First-principles data

r²SCAN predicts that LaCO (No. 12) has a net magnetization of 0.00 μB/atom.